{"compound": "(110)-oriented Nb₅CN₄ surface", "space_group": "I4/m, tetragonal", "system": "4.9 Å thick", "method": "SevenNet-0 (machine-learned potential)", "surface energy [J/m²]": 1.35}
{"compound": "MoO₃ (molybdenum oxide)", "system": "P-on-O substitution (site 1 of 3) in a sheet, doped with 8.33% phosphorus", "method": "LDA", "remark": "doubtful", "electron affinity [eV]": 7.29}
{"compound": "ReCoSi₂ (rhenium cobalt silicide)", "space_group": "P2₁, monoclinic", "system": "(001) slab, 14.0 Å thick", "method": "PBE", "work function [eV]": 4.37}
{"compound": "BiSb₃Se₂Te₄", "space_group": "Cm, monoclinic", "system": "2D slab, 1L", "method": "HSE06", "electron affinity [eV]": 4.19}
{"compound": "In₂Ga₂STe₃", "space_group": "P3m1, trigonal", "system": "Mg-on-In substitution (next to 1 In and 3 S), doped with 12.5% magnesium", "method": "rev-vdW-DF2", "remark": "doubtful: the moment doesn't fit the electron count, so bands are partly filled on this k-mesh", "computed gap between filled and empty levels [eV]": 0.000}
{"compound": "(10-10)-oriented wurtzite ZnS surface", "space_group": "P6₃mc, hexagonal", "system": "16.2 Å thick", "method": "HSE06", "computed smallest direct gap [eV]": 3.647, "expt.": "bulk ZnS (2H, P63mc): band gap = 3.91 eV (2 K, gap at Gamma)"}
{"compound": "beta-brass (CuZn)", "space_group": "Pm-3m, cubic", "system": "(110) slab, 12.4 Å thick", "method": "PBEsol", "density of states within about 0.2 eV of the Fermi level [states/eV per atom]": 0.281}
{"compound": "Al₂Ir intermetallic", "space_group": "P4/mmm, tetragonal", "system": "neutral H interstitial, 24-atom host supercell, Ir-rich regime", "method": "PBE", "defect formation energy [eV]": -0.61}
{"compound": "HfPtS2Te2", "space_group": "Pm", "system": "sheet, 1 layer", "method": "r2SCAN+rVV10", "work function [eV]": 5.35}
{"compound": "Bi₄S₃Te₃", "space_group": "Cm, monoclinic", "system": "2D slab, 2-layer", "method": "PBE+D3(BJ)", "mean distance to the nearest neighbour [Å]": 2.912, "height between the outermost atoms [Å]": 17.04, "mean spacing of the layers [Å]": 9.722}
{"compound": "Na₃K₂F₅ (sodium potassium fluoride)", "space_group": "R-3m, rhombohedral", "system": "neutral H interstitial, 30-site supercell, all Δμ = 0 relative to the elemental phases", "method": "PBEsol", "defect formation energy [eV]": 2.82}
{"compound": "AgCoAl", "space_group": "I4mm", "method": "PBE", "density of states within about 0.2 eV of the Fermi level [states/eV per atom]": 0.491, "mean Fermi velocity [10⁵ m/s]": 4.173}